Simulation summary

CuAgZnSiSTe3 (P1), ε_biax = +1.6% in the (001) plane
functional: MACE-MPA-0 (machine-learned potential)
lowest optical phonon at the zone centre (negative if imaginary): 43.83 cm⁻¹